First-principles data

r2SCAN predicts that Ag2PdP2O7 [C2/c] has an elastic stiffness C44 of 23.9 GPa, an elastic stiffness C55 of 6.3 GPa, an elastic stiffness C66 of 21.8 GPa, an elastic stiffness C15 of 18.8 GPa, an elastic stiffness C25 of 2.6 GPa and an elastic stiffness C35 of 15.0 GPa.
r2SCAN gives Y2In [P63/mmc] an elastic stiffness C11 of 97.1 GPa, an elastic stiffness C12 of 58.6 GPa, an elastic stiffness C13 of 24.7 GPa, an elastic stiffness C33 of 105 GPa and an elastic stiffness C44 of 37.4 GPa.
r²SCAN+U gives SrMnSeO6 [P312] an elastic stiffness C11 of 261 GPa, an elastic stiffness C12 of 105 GPa, an elastic stiffness C13 of 61.0 GPa, an elastic stiffness C33 of 147 GPa, an elastic stiffness C44 of 47.6 GPa and an elastic stiffness C15 of -21.0 GPa.
r2SCAN predicts that Ba3Ir2Sn4 [C2/m] has an elastic stiffness C11 of 50.5 GPa, an elastic stiffness C12 of 42.1 GPa, an elastic stiffness C13 of 23.1 GPa, an elastic stiffness C22 of 96.7 GPa, an elastic stiffness C23 of 20.6 GPa and an elastic stiffness C33 of 112 GPa.